Task: estimate the PBEsol ΔSCF on r²SCAN geometries result for As on Te's site in zinc-blende CdTe (space group F-43m) (charge -1, atom: Te with 4 Cd at 2.82 to 2.89 Å, 4.6 Å from the defect) (remark: such values missed their lab check, which had only other elements).
Answer: core-level Te 3d binding-energy shift (relative to the perfect crystal) -0.29 eV